With ωB97M-V//ωB97X-D3(BJ), we obtain for gaseous InCl2(NC4H8) (name: dichloro(pyrrolidino)indium) (remark: not checked against measurements) a VIE of 8.48 eV, a vertical electron affinity of 0.40 eV, an adiabatic electron affinity of 1.83 eV and a vertical detachment energy (VDE) of the anion of 2.73 eV. Calculations on gaseous SbI3 (name: antimony triiodide) with CCSD(T)//ωB97X-D3(BJ) (remark: not checked against measurements) yield a VIE of 8.91 eV, an IP_ad (cation rearranges during geometry optimization) of 8.94 eV and an adiabatic electron affinity of 2.18 eV. Calculations on gaseous GaH(NH2)2 (name: diamidohydridogallium) with PBE0-D3(BJ)//ωB97X-D3(BJ) yield a VIE of 8.82 eV. With B2GP-PLYP-D3(BJ)//ωB97X-D3(BJ), we obtain for gaseous ZrO2 (name: zirconium dioxide) (remark: not checked against measurements; spin-contaminated) a VIE of 9.48 eV. With PBE0-D3(BJ)//ωB97X-D3(BJ), we obtain for gaseous HfF2(NH2) (name: amidodifluorohafnium) (remark: not checked against measurements) a VIE of 7.48 eV, an adiabatic ionization potential of 7.19 eV, a vertical electron affinity of 0.68 eV, an adiabatic electron affinity of 0.68 eV and a vertical detachment energy (VDE) of the anion of 0.97 eV. With CCSD(T)//ωB97X-D3(BJ), we obtain for gaseous WSF2 (name: difluorosulfidotungsten) (remark: not checked against measurements) a VIE of 8.84 eV, an adiabatic ionization potential of 8.79 eV, a vertical electron affinity of 1.27 eV, an adiabatic electron affinity of 1.66 eV and a vertical detachment energy (VDE) of the anion of 2.13 eV. Calculations on gaseous Sn(SH)4 (name: tetrakis(sulfanyl)tin) with B2GP-PLYP-D3(BJ)//ωB97X-D3(BJ) (remark: not checked against measurements) yield a VIE of 9.70 eV, an adiabatic ionization potential of 8.93 eV, a vertical electron affinity of 0.43 eV, an adiabatic electron affinity of 1.53 eV and a vertical detachment energy (VDE) of the anion of 2.69 eV. With B2GP-PLYP-D3(BJ)//ωB97X-D3(BJ), we obtain for gaseous In(vinyl) (name: vinylindium) (remark: not checked against measurements) a VIE of 7.70 eV, an adiabatic ionization potential of 7.48 eV, a vertical electron affinity of 0.11 eV, an adiabatic electron affinity of 0.20 eV and a vertical detachment energy (VDE) of the anion of 0.20 eV. Calculations on gaseous AlMe2I (name: iododimethylaluminium) with r²SCAN-D4//ωB97X-D3(BJ) (remark: this method's mean absolute error is over its lab check's limit) yield a VIE of 8.99 eV. Calculations on gaseous WOCl4(NHMe2) (name: tetrachloro(dimethylamine)oxotungsten) with PBE0-D3(BJ)//ωB97X-D3(BJ) (remark: not checked against measurements) yield a VIE of 10.30 eV, a first adiabatic ionization energy (cation fragmented but still loosely held together) of 8.56 eV, a vertical electron affinity of 2.97 eV, an adiabatic electron affinity of 3.22 eV and a vertical detachment energy (VDE) of the anion of 3.44 eV. With r²SCAN-D4//ωB97X-D3(BJ), we obtain for gaseous VOBr (name: bromooxovanadium) (remark: not checked against measurements) a VIE of 8.86 eV, an adiabatic ionization potential of 8.31 eV, a vertical electron affinity of 1.85 eV, an adiabatic electron affinity of 2.01 eV and a vertical detachment energy (VDE) of the anion of 2.06 eV. With ωB97M-V//ωB97X-D3(BJ), we obtain for gaseous Mo(NtBu)Br2 (name: dibromo(tert-butylimido)molybdenum) (remark: not checked against measurements) a VIE of 8.18 eV, an adiabatic ionization potential of 7.90 eV and a vertical electron affinity of 1.57 eV. With B2GP-PLYP-D3(BJ)//ωB97X-D3(BJ), we obtain for gaseous APTES (name: (3-aminopropyl)triethoxysilane) a VIE of 8.84 eV and an adiabatic ionization potential of 7.82 eV. With r²SCAN-D4//ωB97X-D3(BJ), we obtain for gaseous Hf(iPr)Cl3 (name: trichloro(isopropyl)hafnium) (remark: not checked against measurements) a VIE of 9.09 eV, an adiabatic ionization potential of 8.30 eV, a vertical electron affinity of 0.28 eV, an adiabatic electron affinity of 0.75 eV and a vertical detachment energy (VDE) of the anion of 1.83 eV. With ωB97M-V//ωB97X-D3(BJ), we obtain for gaseous HfCl2 (name: hafnium dichloride) (remark: not checked against measurements) a VIE of 8.28 eV, an adiabatic ionization potential of 7.66 eV, a vertical electron affinity of 1.16 eV and an adiabatic electron affinity of 1.25 eV. With r²SCAN-D4//ωB97X-D3(BJ), we obtain for gaseous Zn(NHMe) (name: (methylamido)zinc) (remark: not checked against measurements) a VIE of 7.73 eV, a vertical electron affinity of 1.04 eV, an adiabatic electron affinity of 1.17 eV and a vertical detachment energy (VDE) of the anion of 1.39 eV.